{"compound": "ceria (CeO2)", "system": "lithium-for-cerium substitution (Li_Ce)", "method": "DD-RSH-CAM", "distance from the Li atom to its nearest neighbour, O (charge +1) [Å]": 1.91, "displacement of the Li atom from the lattice site (charge +1) [Å]": 0.92, "distance from the Li atom to its nearest neighbour, O (charge 0) [Å]": 1.98, "displacement of the Li atom from the lattice site (charge 0) [Å]": 0.59, "distance from the Li atom to its nearest neighbour, O (charge -3) [Å]": 2.44, "displacement of the Li atom from the lattice site (charge -3) [Å]": 0.06}